Calculated properties

With G0W0@ωB97X-D3(BJ)//ωB97X-D3(BJ), we obtain for gaseous Sc(OMe)2 (name: dimethoxoscandium) (remark: not checked against measurements) an E_B of occupied level 1 (numbered from the HOMO, degenerate levels grouped) of 5.9 eV, an E_B of occupied level 2 (numbered from the HOMO, degenerate levels grouped) of 10.4 eV, an E_B of occupied level 3 (numbered from the HOMO, degenerate levels grouped) of 10.5 eV, an E_B of occupied level 4 (numbered from the HOMO, degenerate levels grouped) of 14.5 eV, an E_B of occupied level 5 (numbered from the HOMO, degenerate levels grouped) of 15.2 eV and an E_B of occupied level 6 (numbered from the HOMO, degenerate levels grouped) of 15.2 eV.
Calculations on gaseous Sn(SiH3)3 (name: tris(silyl)tin) with G0W0@ωB97X-D3(BJ)//ωB97X-D3(BJ) (remark: not checked against measurements) yield an E_B of occupied level 1 (numbered from the HOMO, degenerate levels grouped) of 7.6 eV, an E_B of occupied level 2 (numbered from the HOMO, degenerate levels grouped) of 9.6 eV, an E_B of occupied level 3 (numbered from the HOMO, degenerate levels grouped) of 9.8 eV, an E_B of occupied level 4 (numbered from the HOMO, degenerate levels grouped) of 12.6 eV, an E_B of occupied level 5 (numbered from the HOMO, degenerate levels grouped) of 12.8 eV and an E_B of occupied level 6 (numbered from the HOMO, degenerate levels grouped) of 14.1 eV.
Calculations on gaseous CrS3 (name: chromium trisulfide) with G0W0@ωB97X-D3(BJ)//ωB97X-D3(BJ) (remark: not checked against measurements; spin-contaminated) yield an E_B of occupied level 1 (numbered from the HOMO, degenerate levels grouped) of 9.5 eV, an E_B of occupied level 2 (numbered from the HOMO, degenerate levels grouped) of 9.9 eV, an E_B of occupied level 3 (numbered from the HOMO, degenerate levels grouped) of 10.2 eV, an E_B of occupied level 4 (numbered from the HOMO, degenerate levels grouped) of 10.7 eV, an E_B of occupied level 5 (numbered from the HOMO, degenerate levels grouped) of 10.8 eV and an E_B of occupied level 6 (numbered from the HOMO, degenerate levels grouped) of 11.2 eV.
Calculations on gaseous CClI (name: chloroiodomethylene) with G0W0@ωB97X-D3(BJ)//ωB97X-D3(BJ) yield an E_B of occupied level 1 (numbered from the HOMO, degenerate levels grouped) of 9.4 eV, an E_B of occupied level 2 (numbered from the HOMO, degenerate levels grouped) of 10.4 eV, an E_B of occupied level 3 (numbered from the HOMO, degenerate levels grouped) of 10.7 eV, an E_B of occupied level 4 (numbered from the HOMO, degenerate levels grouped) of 13.8 eV, an E_B of occupied level 5 (numbered from the HOMO, degenerate levels grouped) of 13.9 eV and an E_B of occupied level 6 (numbered from the HOMO, degenerate levels grouped) of 14.6 eV.
Calculations on gaseous Ag(PF3) (name: (trifluorophosphine)silver) with G0W0@ωB97X-D3(BJ)//ωB97X-D3(BJ) (remark: not checked against measurements) yield an E_B of occupied level 1 (numbered from the HOMO, degenerate levels grouped) of 6.8 eV, an E_B of occupied level 2 (numbered from the HOMO, degenerate levels grouped) of 11.2 eV, an E_B of occupied level 3 (numbered from the HOMO, degenerate levels grouped) of 11.5 eV, an E_B of occupied level 4 (numbered from the HOMO, degenerate levels grouped) of 12.2 eV, an E_B of occupied level 5 (numbered from the HOMO, degenerate levels grouped) of 13.3 eV and an E_B of occupied level 6 (numbered from the HOMO, degenerate levels grouped) of 15.9 eV.
Calculations on gaseous BI (name: boron monoiodide) with G0W0@ωB97X-D3(BJ)//ωB97X-D3(BJ) yield an E_B of occupied level 1 (numbered from the HOMO, degenerate levels grouped) of 9.6 eV, an E_B of occupied level 2 (numbered from the HOMO, degenerate levels grouped) of 11.1 eV and an E_B of occupied level 3 (numbered from the HOMO, degenerate levels grouped) of 15.1 eV.
Calculations on gaseous ScCl2(NHMe) (name: dichloro(methylamido)scandium) with G0W0@ωB97X-D3(BJ)//ωB97X-D3(BJ) (remark: not checked against measurements) yield an E_B of occupied level 1 (numbered from the HOMO, degenerate levels grouped) of 9.7 eV, an E_B of occupied level 2 (numbered from the HOMO, degenerate levels grouped) of 11.6 eV, an E_B of occupied level 3 (numbered from the HOMO, degenerate levels grouped) of 11.6 eV, an E_B of occupied level 4 (numbered from the HOMO, degenerate levels grouped) of 11.7 eV, an E_B of occupied level 5 (numbered from the HOMO, degenerate levels grouped) of 12.2 eV and an E_B of occupied level 6 (numbered from the HOMO, degenerate levels grouped) of 12.4 eV.
Calculations on gaseous GaBr2 (name: gallium dibromide) with G0W0@ωB97X-D3(BJ)//ωB97X-D3(BJ) (remark: not checked against measurements) yield an E_B of occupied level 1 (numbered from the HOMO, degenerate levels grouped) of 8.9 eV, an E_B of occupied level 2 (numbered from the HOMO, degenerate levels grouped) of 10.9 eV, an E_B of occupied level 3 (numbered from the HOMO, degenerate levels grouped) of 11.0 eV, an E_B of occupied level 4 (numbered from the HOMO, degenerate levels grouped) of 11.4 eV, an E_B of occupied level 5 (numbered from the HOMO, degenerate levels grouped) of 11.6 eV and an E_B of occupied level 6 (numbered from the HOMO, degenerate levels grouped) of 11.9 eV.
With G0W0@ωB97X-D3(BJ)//ωB97X-D3(BJ), we obtain for gaseous Ru(Me-amd)2(CO)2 (name: dicarbonylbis(N,N'-dimethylacetamidinato)ruthenium) (remark: not checked against measurements) an E_B of occupied level 1 (numbered from the HOMO, degenerate levels grouped) of 7.3 eV, an E_B of occupied level 2 (numbered from the HOMO, degenerate levels grouped) of 8.3 eV, an E_B of occupied level 3 (numbered from the HOMO, degenerate levels grouped) of 9.2 eV, an E_B of occupied level 4 (numbered from the HOMO, degenerate levels grouped) of 9.7 eV, an E_B of occupied level 5 (numbered from the HOMO, degenerate levels grouped) of 10.0 eV and an E_B of occupied level 6 (numbered from the HOMO, degenerate levels grouped) of 10.3 eV.
Calculations on gaseous La(NMe2)2(OH) (name: bis(dimethylamido)(hydroxo)lanthanum) with G0W0@ωB97X-D3(BJ)//ωB97X-D3(BJ) (remark: not checked against measurements) yield an E_B of occupied level 1 (numbered from the HOMO, degenerate levels grouped) of 7.4 eV, an E_B of occupied level 2 (numbered from the HOMO, degenerate levels grouped) of 7.8 eV, an E_B of occupied level 3 (numbered from the HOMO, degenerate levels grouped) of 9.5 eV, an E_B of occupied level 4 (numbered from the HOMO, degenerate levels grouped) of 10.0 eV, an E_B of occupied level 5 (numbered from the HOMO, degenerate levels grouped) of 10.4 eV and an E_B of occupied level 6 (numbered from the HOMO, degenerate levels grouped) of 10.7 eV.
With G0W0@ωB97X-D3(BJ)//ωB97X-D3(BJ), we obtain for gaseous RuCl2(CO)4 (name: tetracarbonyldichlororuthenium) (remark: not checked against measurements) an E_B of occupied level 1 (numbered from the HOMO, degenerate levels grouped) of 9.7 eV, an E_B of occupied level 2 (numbered from the HOMO, degenerate levels grouped) of 9.9 eV, an E_B of occupied level 3 (numbered from the HOMO, degenerate levels grouped) of 10.1 eV, an E_B of occupied level 4 (numbered from the HOMO, degenerate levels grouped) of 10.2 eV, an E_B of occupied level 5 (numbered from the HOMO, degenerate levels grouped) of 11.6 eV and an E_B of occupied level 6 (numbered from the HOMO, degenerate levels grouped) of 11.7 eV.
With G0W0@ωB97X-D3(BJ)//ωB97X-D3(BJ), we obtain for gaseous Bi(OMe)3 (name: trimethoxobismuth) an E_B of occupied level 1 (numbered from the HOMO, degenerate levels grouped) of 10.0 eV.